BeCd<sub>3</sub>Te<sub>4</sub> [I-42m, no. 121], (100) slab, 12.5 Å thin film by r²SCAN → calculated E<sub>g</sub> (direct) 1.114 eV
Cd<sub>2</sub>ZnSe<sub>3</sub> [Imm2, no. 44], (010) slab, 18.9 Å thin film by LDA → ionization potential (IP) 5.78 eV
ScV2AlO6 [R3] by r²SCAN → unit-cell parameter a 5.041 angstrom, lattice parameter c 13.68 angstrom
Ca<sub>3</sub>AuIn<sub>3</sub>Ge<sub>2</sub> [P31m, no. 157], neutral interstitial H atom (H<sub>i</sub>), cell size N<sub>atoms</sub> = 27 by rev-vdW-DF2 → density of states within about 0.4 eV of the Fermi energy 0.260 states/eV per atom
Hf<sub>2</sub>V<sub>3</sub>Mo<sub>2</sub> [C2/m, no. 12] by PBEsol+DMFT → calculated band-gap energy 0.00 eV
Cu2HgGeSTe3 [Cm] by r²SCAN → unit-cell parameter a 8.501 angstrom, length of lattice vector b 8.543 angstrom, lattice parameter c 7.133 angstrom, D<sub>calc</sub> 6.432 g/cm3, ⟨d<sub>NN</sub>⟩ 2.450 angstrom, conventional unit cell angle β 125.7 degrees
BaZn<sub>2</sub>Bi<sub>2</sub> [P-3m1, no. 164], (10-11) slab, 3.6 Å thin film by optPBE-vdW (remark: doubtful: it includes the strain energy of another functional's geometry) → surface energy σ 0.39 J/m²
ScGa<sub>2</sub>AlO<sub>6</sub> [C2/c, no. 15], (001) slab, 7.7 Å thin film by HISS → CBM depth below vacuum 3.12 eV